First-principles data

formula & symmetry & functional & bulk modulus [GPa] \\
\hline
Sc₃Sb₂S & #164 & SevenNet-l3i5 (machine-learned potential) & 76 \\
Ga₂Cu₂Y & #129 & LDA & 117 \\
Ti3Ta4NbC4 & P3m1 & MACE-MPA-0 (machine-learned potential) & 216 \\
PoHgSe₂ & #12 & rVV10 & 32 \\
W₅Ta₂Al & #6 & PBEsol & 261 \\
Cu₅Sc & #191 & HSE06 & 110 \\
MgSr₃Ba₄Si₄ & #6 & MACE-MPA-0 (machine-learned potential) & 33 \\
Al₃RuNb₈C₄ & #44 & PET-OMat-S (machine-learned potential) & 177 \\
Ni₃Cu₂Pt₂Rh & #12 & MACE-MPA-0 (machine-learned potential) & 200 \\
Co5Ga4Ge & P4/mmm & MACE-MPA-0 (machine-learned potential) & 179 \\
RuPdGa2 & Fm-3m & PBEsol & 196 \\
Ni₂Hf₃Ge₃ & #63 & HSE06 & 166 \\